Calculated properties

We ran vdW-DF3-opt1 on the (001) surface of BaSe3 (space group Cmcm) (11.7 Å film) (remark: doubtful: it includes the strain energy of another functional's geometry) and found that its surface energy γ is 0.33 J m⁻².
When the (110) facet of AuNiTaTi (space group P4mm) (6.7 Å thick film) is calculated with PET-OMat-S (machine-learned potential), the surface energy γ is 1.95 J m⁻².
We ran PET-MAD-S 1.6 (machine-learned potential) on the (100) facet of InPt<sub>2</sub>Y<sub>2</sub> (space group P4/mbm) (11.5 Å thick film) and found that its surface energy γ is 1.38 J m⁻².
We ran hybrid DFT (HSE06) on the (110) facet of InCuY<sub>4</sub> (space group P2<sub>1</sub>/m) (8.3 Å thick film) (remark: doubtful: it includes the strain energy of another functional's geometry) and found that its surface energy γ is 1.10 J m⁻².
We ran hybrid DFT (HSE06) on the (110) facet of ordered CdSe<sub>0.5</sub>Te<sub>0.5</sub> (space group Pmc2<sub>1</sub>) (11.5 Å thick film) and found that its surface energy γ is 0.24 J m⁻².
We ran hybrid DFT (HSE06) on the (11-20) facet of Ni<sub>3</sub>Ru<sub>5</sub> (space group P-6m2) (4.0 Å thick film) (remark: doubtful: it includes the strain energy of another functional's geometry) and found that its surface energy γ is 2.92 J m⁻².
When the (110) facet of InLa<sub>8</sub>Mg<sub>2</sub> (space group C2/m) (10.4 Å thick film) is calculated with PET-OMat-S (machine-learned potential), the surface energy γ is 0.69 J m⁻².
When the (110) facet of HfY<sub>4</sub>N<sub>5</sub> (space group I4/m) (16.0 Å thick film) is calculated with r2SCAN+SOC (remark: doubtful: it includes the strain energy of another functional's geometry), the surface energy γ is 1.86 J m⁻².
We ran DFT (PBEsol) on the (010) facet of Nd<sub>2</sub>LiO<sub>3</sub>H (space group Immm) (3.6 Å thick film) and found that its surface energy γ is 0.88 J m⁻².
We ran r2SCAN+D4 on the (100) surface of CdZn2SeTe2 (space group I-4m2) (6.4 Å film) and found that its surface energy γ is 0.41 J m⁻².
We ran hybrid DFT (HSE06) on the (311) surface of K2Pt (space group Fm-3m) (11.3 Å film) and found that its surface energy γ is 0.37 J m⁻².
When the (001) facet of AgBO<sub>2</sub> (space group C2/c) (7.6 Å thick film) is calculated with hybrid DFT (HSE06), the surface energy γ is 0.53 J m⁻².
We ran PET-OMat-S (machine-learned potential) on the (110) surface of Ir3Ni (space group P4/mmm) (7.6 Å film) and found that its surface energy γ is 2.70 J m⁻².
When the (11-20) facet of Ru<sub>3</sub>Ti<sub>2</sub>Sb<sub>2</sub> (space group R3m) (4.4 Å thick film) is calculated with DFT (PBEsol), the surface energy γ is 1.76 J m⁻².
We ran DFT (r2SCAN) on the (11-20) facet of ordered Cd<sub>0.5</sub>Hg<sub>0.5</sub>S<sub>0.5</sub>Se<sub>0.5</sub> (space group P3m1) (8.5 Å thick film) and found that its surface energy γ is 0.25 J m⁻².
When the (110) facet of Pd<sub>2</sub>HfSr (space group P4/mmm) (4.8 Å thick film) is calculated with MACE-MPA-0 (machine-learned potential), the surface energy γ is 0.77 J m⁻².